Within r2SCAN+rVV10, Sn2GeSSe5 (space group Cm) (remark: doubtful) is found to have an effective mass of electrons of 0.35 m_0.

the (10-11) intermetallic Ti4Ir2Co surface (space group R-3m) (10.9 Å thick film) was studied in HSE (remark: doubtful: the run may have ended in a false, metastable or unconverged electronic or spin state), where its net spin moment equals 0.3 μB/atom.

Within r2SCAN+SOC, neutral antisite Au on the Pd sublattice (Au_Pd) (site 1 of 3) in intermetallic Pd5AuIn6 (space group P2/m) (vs. pure elements, 24 atoms/cell) (remark: doubtful: it includes the strain energy of another functional's geometry) is found to have a formation enthalpy of 1.0 eV.

Within GGA-PBEsol, Ni incorporated on the Zn sublattice (Ni_Zn) in ordered Mg0.625Zn0.375 (space group P63/mcm) (1 of 12 replaced) is found to have a substitution energy of -0.1 eV.